Computed values

1. AsP3Se6 in Cm: rev-vdW-DF2 (remark: doubtful: the cell and its end members may not have kept one structure) mixing enthalpy with respect to C2/m P2Se3 and C2/m As2Se3 4.714 meV per atom